Formula & Space group & Functional & Result \\
\hline
Co$_4$FeGa$_3$ & P4/mmm & PBEsol & second-order elastic constant C$_{13}$ 173.7 GPa; second-order elastic constant C$_{33}$ 252.7 GPa; second-order elastic constant C$_{44}$ 127.9 GPa; largest local spin magnetic moment μ$_{spin}$ 2.810 μ_B; Hill-averaged Poisson ratio 0.320; longitudinal sound speed in the polycrystalline material 5.859 km/s \\
ordered AlAs$_{0.25}$Sb$_{0.75}$ & R3m & HSE06 & second-order elastic constant C$_{13}$ 30.76 GPa; second-order elastic constant C$_{33}$ 120.2 GPa; second-order elastic constant C$_{44}$ 30.85 GPa; Hill-averaged Poisson ratio 0.256; Vickers hardness predicted by an empirical model 5.234 GPa; longitudinal sound speed in the polycrystalline material 5.075 km/s \\
CuMo$_2$Rh & P4/mmm & PBEsol & second-order elastic constant C$_{13}$ 204.5 GPa; second-order elastic constant C$_{33}$ 368.1 GPa; second-order elastic constant C$_{44}$ 129.3 GPa; Drude plasma energy ħω_p averaged over directions 6.151 eV; ħω_p,ab 6.163 eV; Drude plasma frequency for light polarized along c 6.128 eV \\
Ag3Pt & I4/mmm & PBEsol & second-order elastic constant C$_{13}$ 139.9 GPa; second-order elastic constant C$_{33}$ 181.3 GPa; second-order elastic constant C$_{44}$ 69.23 GPa; Drude plasma energy ħω_p averaged over directions 6.553 eV; ħω_p,ab 6.482 eV; Drude plasma frequency for light polarized along c 6.694 eV \\
BaGaSr$_2$ & P4/mmm & PBEsol & second-order elastic constant C$_{13}$ 9.52 GPa; second-order elastic constant C$_{33}$ 26.76 GPa; second-order elastic constant C$_{44}$ 10.82 GPa; Drude plasma energy ħω_p averaged over directions 2.838 eV; ħω_p,ab 3.140 eV; Drude plasma frequency for light polarized along c 2.109 eV \\
BaLi$_2$Te$_2$ & I4/mmm & PBEsol & second-order elastic constant C$_{13}$ 19.50 GPa; second-order elastic constant C$_{33}$ 57.84 GPa; second-order elastic constant C$_{44}$ 15.46 GPa; Hill-averaged Poisson ratio 0.262; longitudinal sound speed in the polycrystalline material 3.410 km/s; aggregate shear-wave velocity V$_S$ 1.936 km/s \\
AsLa$_2$Te & P4/mmm & r²SCAN & second-order elastic constant C$_{13}$ 18.22 GPa; second-order elastic constant C$_{33}$ 157.4 GPa; second-order elastic constant C$_{44}$ 22.38 GPa; Hill-averaged Poisson ratio 0.265; longitudinal sound speed in the polycrystalline material 4.254 km/s; aggregate shear-wave velocity V$_S$ 2.404 km/s \\
H$_4$TeY$_2$ & R-3m & vdW-DF-cx & second-order elastic constant C$_{13}$ 29.75 GPa; second-order elastic constant C$_{33}$ 172.3 GPa; second-order elastic constant C$_{44}$ 47.37 GPa; Hill-averaged Poisson ratio 0.205; longitudinal sound speed in the polycrystalline material 5.369 km/s; aggregate shear-wave velocity V$_S$ 3.271 km/s \\